DFT results

r²SCAN+rVV10 gives the etch step (*O)2Si(OH)2 + H3PO4(g) → (*O)Si(OH)2(OPO(OH)2) + *OH (H3PO4 breaking the Si-O back bond; once the site has reacted with 1 H2O) on a-SiO2 surface with OH coverage of 4.1 nm⁻² (surface Si with pre-reaction bonds to O of 1.61, 1.63, 1.63 and 1.63 Å, of which the 1.63 Å one breaks, lateral cell area 1.45 nm²) (remark: one patch of a glass that a learned potential made; one site of one small amorphous model; the surface is metastable, as it has a lower form; charges from the smooth valence density) an atoms-in-molecules charge on the reacting silicon atom in the transition structure of 3.25 e and an atoms-in-molecules charge on the reacting hydrogen atom in the transition structure of 0.68 e.